Computed values

- beta-tungsten silicide, vanadium-for-silicon substitution, 1 in 18: vdW-DF-cx (remark: doubtful: it includes the strain energy of another functional's geometry) substitution energy E_sub 0.85 eV
- ordered Ba0.5Ca0.5CuSi (P-3m1), Al_Si center, 1 in 8: AM05 (remark: doubtful: it includes the strain energy of another functional's geometry) substitution energy E_sub 0.83 eV
- ordered BaAgAs0.5Sb0.5 (P-6m2), Te_As center, 1 in 4: HSE06 hybrid DFT substitution energy E_sub -0.11 eV
- Ti3Cu (Pm-3m), W_Ti center, 1 in 24: r2SCAN meta-GGA substitution energy E_sub 0.11 eV